Calculated properties

According to vdW-DF-cx, SrCaO2 [P4/mmm, no. 123] has an average volume per atom of 15.5 Å^3/atom.

According to r2SCAN+D4, AgSbO2 [C2/c, no. 15] has an average volume per atom of 15.9 Å^3/atom.

According to PET-OMAD-S (machine-learned potential), B4P2AsSb [Pmm2, no. 25] (at 10 gigapascals) has an average volume per atom of 12.6 Å^3/atom.

At the DFT (LDA) level, Nb3Ge5As [C2] shows an average volume per atom of 15.8 Å^3/atom.

According to PBEsol+D3, Al2BAs3 [Imm2, no. 44] has an average volume per atom of 19.3 Å^3/atom.

According to DFT (r2SCAN), Y2Co2RhGe [C2/m, no. 12] has an average volume per atom of 16.2 Å^3/atom.

At the PET-MAD-S 1.6 (machine-learned potential) level, Sr4Te3 [R-3m, no. 166] (ε_[11-20] = -1%, uniaxial) shows an average volume per atom of 41.7 Å^3/atom.

At the DFT (LDA) level, Ti4AgAl3 [Pmmm] shows an average volume per atom of 15.4 Å^3/atom.

According to DFT (PBEsol), Cs4AuBr2Cl [P2/m, no. 10] has an average volume per atom of 44.7 Å^3/atom.

According to hybrid DFT (HSE06), SrCu2O3 [Cmmm, no. 65] (at 10 gigapascals) has an average volume per atom of 12.1 Å^3/atom.

At the DFT (PBEsol) level, Co4Ir2Ni3 [C2/m, no. 12] shows an average volume per atom of 11.2 Å^3/atom.

At the bond-order (force field) level, Cd2SeTe [R3m] (+1% uniaxial strain along [0001]) shows an average volume per atom of 30.8 Å^3/atom.